BaRhPt$_{2}$In$_{4}$ [R$\bar{3}$m] was studied in r2SCAN, where its interband ε2 (3 eV) equals 8.6 and its interband ε2 (5 eV) equals 7.2.
Within r2SCAN, YScZn$_{2}$Sn$_{2}$ [P6$_{3}$/mmc] is found to have an interband ε2 (3 eV) of 15 and an interband ε2 (5 eV) of 9.4.
YSn$_{2}$ [Cmmm] was studied in r2SCAN, where its interband ε2 (0.5 eV) equals 68, its interband ε2 (0.75 eV) equals 58, its interband ε2 (1 eV) equals 43, its interband ε2 (1.25 eV) equals 28, its interband ε2 (1.5 eV) equals 22 and its interband ε2 (2 eV) equals 19.
Pd$_{7}$Pt$_{2}$Bi$_{2}$ [Imm2] was studied in r2SCAN, where its interband ε2 (3 eV) equals 11 and its interband ε2 (5 eV) equals 6.6.
Na$_{2}$CuSe$_{2}$ [Cmc2$_{1}$] was studied in r2SCAN, where its interband ε2 (0.5 eV) equals 13, its interband ε2 (0.75 eV) equals 12, its interband ε2 (1 eV) equals 5.1, its interband ε2 (1.25 eV) equals 2.0, its interband ε2 (1.5 eV) equals 0.84 and its interband ε2 (2 eV) equals 2.6.
La$_{6}$TeBr$_{8}$ [R$\bar{3}$] was studied in r2SCAN+rVV10, where its interband ε2 (3 eV) equals 2.3 and its interband ε2 (5 eV) equals 1.9.
Within r2SCAN, Ho4NiGa12 [Im-3m] is found to have an interband ε2 (0.5 eV) of 130, an interband ε2 (0.75 eV) of 70, an interband ε2 (1 eV) of 59, an interband ε2 (1.25 eV) of 51, an interband ε2 (1.5 eV) of 37 and an interband ε2 (2 eV) of 32.
Within r2SCAN, Sr$_{2}$Pd$_{6}$AlP [R$\bar{3}$m] is found to have an interband ε2 (0.5 eV) of 47, an interband ε2 (0.75 eV) of 48, an interband ε2 (1 eV) of 38, an interband ε2 (1.25 eV) of 27, an interband ε2 (1.5 eV) of 22 and an interband ε2 (2 eV) of 16.
Within r2SCAN, TiPdAg [I4mm] is found to have an interband ε2 (3 eV) of 15 and an interband ε2 (5 eV) of 7.8.
Ca$_{2}$NiZn [P2$_{1}$/m] was studied in r2SCAN, where its interband ε2 (0.5 eV) equals 45, its interband ε2 (0.75 eV) equals 35, its interband ε2 (1 eV) equals 25, its interband ε2 (1.25 eV) equals 17, its interband ε2 (1.5 eV) equals 14 and its interband ε2 (2 eV) equals 14.
Within r2SCAN+rVV10, BaPtSb [P$\bar{6}$m2] is found to have an interband ε2 (3 eV) of 3.0 and an interband ε2 (5 eV) of 6.5.
Within r2SCAN, CaCoSi$_{2}$ [P2$_{1}$/m] is found to have an interband ε2 (3 eV) of 11 and an interband ε2 (5 eV) of 7.7.
RhPdZnSn [F-43m] was studied in r2SCAN, where its interband ε2 (0.5 eV) equals 39, its interband ε2 (0.75 eV) equals 11, its interband ε2 (1 eV) equals 5.0, its interband ε2 (1.25 eV) equals 4.9, its interband ε2 (1.5 eV) equals 6.0 and its interband ε2 (2 eV) equals 7.4.
Within r2SCAN, Sc$_{4}$RhGa$_{3}$ [Pmm2] is found to have an interband ε2 (0.5 eV) of 86, an interband ε2 (0.75 eV) of 53, an interband ε2 (1 eV) of 29, an interband ε2 (1.25 eV) of 25, an interband ε2 (1.5 eV) of 22 and an interband ε2 (2 eV) of 15.
Y$_{2}$SeBr$_{2}$ [R$\bar{3}$m] was studied in r2SCAN+rVV10, where its interband ε2 (0.5 eV) equals 27, its interband ε2 (0.75 eV) equals 6.4, its interband ε2 (1 eV) equals 2.0, its interband ε2 (1.25 eV) equals 0.96, its interband ε2 (1.5 eV) equals 1.1 and its interband ε2 (2 eV) equals 6.0.
Within r2SCAN, ordered Hf$_{0.5}$Zr$_{2.5}$Al [Pbam] is found to have an interband ε2 (0.5 eV) of 72, an interband ε2 (0.75 eV) of 62, an interband ε2 (1 eV) of 51, an interband ε2 (1.25 eV) of 39, an interband ε2 (1.5 eV) of 32 and an interband ε2 (2 eV) of 22.
Ca2Cu5Au12 [R-3m] was studied in r2SCAN, where its interband ε2 (3 eV) equals 8.8 and its interband ε2 (5 eV) equals 4.7.
Within r2SCAN, V2RhPtH [P4/mmm] is found to have an interband ε2 (3 eV) of 21 and an interband ε2 (5 eV) of 7.4.
Within r2SCAN, Cu6SnGe [Pmm2] is found to have an interband ε2 (3 eV) of 14 and an interband ε2 (5 eV) of 7.2.
NbAu$_{8}$ [I4/mmm] was studied in r2SCAN, where its interband ε2 (0.5 eV) equals 115, its interband ε2 (0.75 eV) equals 61, its interband ε2 (1 eV) equals 34, its interband ε2 (1.25 eV) equals 32, its interband ε2 (1.5 eV) equals 23 and its interband ε2 (2 eV) equals 15.
Zr7Ir3 [P63mc] was studied in r2SCAN, where its interband ε2 (0.5 eV) equals 107, its interband ε2 (0.75 eV) equals 72, its interband ε2 (1 eV) equals 48, its interband ε2 (1.25 eV) equals 34, its interband ε2 (1.5 eV) equals 30 and its interband ε2 (2 eV) equals 23.
Nb$_{4}$RuPt$_{3}$ [Pmmm] was studied in r2SCAN, where its interband ε2 (3 eV) equals 20 and its interband ε2 (5 eV) equals 14.
Within r2SCAN, SrPd$_{8}$Ga$_{4}$ [I4/mmm] is found to have an interband ε2 (0.5 eV) of 102, an interband ε2 (0.75 eV) of 52, an interband ε2 (1 eV) of 34, an interband ε2 (1.25 eV) of 26, an interband ε2 (1.5 eV) of 20 and an interband ε2 (2 eV) of 15.
Within r2SCAN+rVV10, BaLaS$_{2}$ [R$\bar{3}$m] is found to have an interband ε2 (0.5 eV) of 3.7, an interband ε2 (0.75 eV) of 1.8, an interband ε2 (1 eV) of 0.81, an interband ε2 (1.25 eV) of 0.45, an interband ε2 (1.5 eV) of 0.54 and an interband ε2 (2 eV) of 1.8.
Within r2SCAN, Mg3Zn2Ga [Cmmm] is found to have an interband ε2 (3 eV) of 12 and an interband ε2 (5 eV) of 1.5.
Within r2SCAN, Au$_{5}$SiSb [P4/mmm] is found to have an interband ε2 (0.5 eV) of 47, an interband ε2 (0.75 eV) of 39, an interband ε2 (1 eV) of 42, an interband ε2 (1.25 eV) of 43, an interband ε2 (1.5 eV) of 36 and an interband ε2 (2 eV) of 32.
Within r2SCAN, Rh2Pt [Pnma] is found to have an interband ε2 (0.5 eV) of 102, an interband ε2 (0.75 eV) of 69, an interband ε2 (1 eV) of 57, an interband ε2 (1.25 eV) of 46, an interband ε2 (1.5 eV) of 41 and an interband ε2 (2 eV) of 26.
Within r2SCAN, Ca2In [Pnma] is found to have an interband ε2 (0.5 eV) of 43, an interband ε2 (0.75 eV) of 34, an interband ε2 (1 eV) of 27, an interband ε2 (1.25 eV) of 24, an interband ε2 (1.5 eV) of 25 and an interband ε2 (2 eV) of 14.
Within r2SCAN, CaAg$_{2}$ [Cmcm] is found to have an interband ε2 (0.5 eV) of 80, an interband ε2 (0.75 eV) of 61, an interband ε2 (1 eV) of 28, an interband ε2 (1.25 eV) of 16, an interband ε2 (1.5 eV) of 11 and an interband ε2 (2 eV) of 6.9.
Within r2SCAN, TiTa$_{2}$V$_{2}$B$_{6}$ [Cmmm] is found to have an interband ε2 (0.5 eV) of 71, an interband ε2 (0.75 eV) of 56, an interband ε2 (1 eV) of 43, an interband ε2 (1.25 eV) of 33, an interband ε2 (1.5 eV) of 28 and an interband ε2 (2 eV) of 19.
Within r2SCAN+rVV10, CuAsS [R$\bar{3}$m] is found to have an interband ε2 (0.5 eV) of 46, an interband ε2 (0.75 eV) of 26, an interband ε2 (1 eV) of 13, an interband ε2 (1.25 eV) of 7.0, an interband ε2 (1.5 eV) of 4.3 and an interband ε2 (2 eV) of 2.9.
Within r2SCAN, UPuFeRu [F$\bar{4}$3m] is found to have an interband ε2 (3 eV) of 23 and an interband ε2 (5 eV) of 14.